- gaseous NO2⁻, singlet, anion of: nitrogen dioxide: ωB97X-D3(BJ) Hirshfeld atomic charge of N -0.14 e, Hirshfeld charge on each O atom -0.43 e
- gaseous dmp⁺, singlet, rearranged, cation of: 3-dimethylaminopropyl radical: ωB97X-D3(BJ) Hirshfeld atomic charge of N 0.04 e
- gaseous NHCl, name: chlorohydridonitrogen: ωB97X-D3(BJ) Hirshfeld atomic charge of N -0.16 e, Hirshfeld atomic charge of H 0.13 e, Hirshfeld atomic charge of Cl 0.04 e, Hirshfeld spin density on N 0.75, Hirshfeld spin density on H 0.03, Hirshfeld spin density on Cl 0.22
- gaseous NtBu⁺, doublet, rearranged, cation of: tert-butylnitrene: ωB97X-D3(BJ) Hirshfeld atomic charge of N 0.07 e, Hirshfeld spin density on N 0.69